Q: What does PBEsol give for a Ni_Si center in Si2CN4 (space group Pc) (1 of 8 replaced) (remark: doubtful: the cell isn't fully relaxed)?
A: The total magnetic moment per cell is 2 Bohr magnetons and the maximum local spin moment is 1.057 Bohr magnetons.

Task: estimate the r2SCAN result for a neutral Vac_Sc center (site 1 of 3) in MgSc6HfN8 (space group C2/m) (48-atom supercell).
Answer: calculated largest gap near EF 1.013 eV and calculated energy gap between occupied and unoccupied states 0.000 eV

Task: estimate the rev-vdW-DF2 result for a 2D form of InSeF (space group C2/m) (2 monolayers).
Answer: valence band maximum below the vacuum level 6.3 eV

Q: What does vdW-DF-cx give for Co2Cu5 (space group C2/m)?
A: The density of states within about 0.2 eV of the Fermi energy is 0.676 states/eV per atom, the spin polarization around the Fermi energy is -50.14 % and the maximum local spin moment is 1.484 Bohr magnetons.

Task: estimate the AM05 result for Rb2VCl3F (space group Immm) (remark: not the ground state).
Answer: calculated band gap Eg 0.0 eV

Task: estimate the LDA result for Ag3Ga2 (space group R-3).
Answer: calculated band gap Eg 0.0 eV

Q: What does r2SCAN give for YMn4Si2 (space group Cmmm)?
A: The lattice parameter along the a axis is 3.863 Å, the lattice constant b is 12.91 Å and the c is 3.840 Å.

Task: estimate the r2SCAN result for Sb substituting for Hf (15-fold site) in Hf5Si3 (space group P63/mcm) (1 in 20).
Answer: density of states within about 0.4 eV of the Fermi energy 0.524 states/eV per atom

Q: What does PBEsol give for Ti substituting for Mo in Mo6BiSe8 (space group R-3) (1 in 12)?
A: The density of states within about 0.4 eV of the Fermi energy is 0.451 states/eV per atom.

Q: What does HSE06 give for a neutral B_i center in Ca3Mg2Ag (space group C2/m) (36-atom supercell, referenced to the pure elements) (remark: doubtful: it includes the strain energy of another functional's geometry)?
A: The defect formation enthalpy ΔHf is 1.5 eV.

Q: What does WC give for a neutral O interstitial in RbNaTeBr6 (space group P312) (27-atom cell, from the pure elements) (remark: doubtful: it includes the strain energy of another functional's geometry)?
A: The defect formation enthalpy ΔHf is 0.0 eV.

Task: estimate the r2SCAN result for a S_Cl center (site 2 of 2) in RbCl (rubidium chloride) (space group R3m) (1 of 14 replaced) (remark: doubtful: two programs disagree under PBEsol).
Answer: maximum local spin moment 0.864 Bohr magnetons

Task: estimate the PBEsol result for Sm2SbO2 (space group I4/mmm).
Answer: formation enthalpy -2.5 eV/atom

Q: What does LDA give for a (0 1 0)-oriented CaLa2ZrO6 surface (space group P2_1/c) (12.0-Å-thick slab) (remark: doubtful: it includes the strain energy of another functional's geometry)?
A: The specific surface energy is 1.2 J/m².

Task: estimate the rev-vdW-DF2 result for a neutral Vac_Cu center (site 2 of 5) in AuCu7Sn8 (space group P2/m) (32-atom supercell, referenced to the pure elements) (remark: doubtful: it includes the strain energy of another functional's geometry).
Answer: defect formation enthalpy ΔHf -0.1 eV

Q: What does HSE06 give for the (1 0 0) facet of NaNiO2 (sodium nickel oxide) (space group Pmmn) (7.0-Å-thick slab) (remark: doubtful)?
A: The CBM depth below vacuum is 3.4 eV.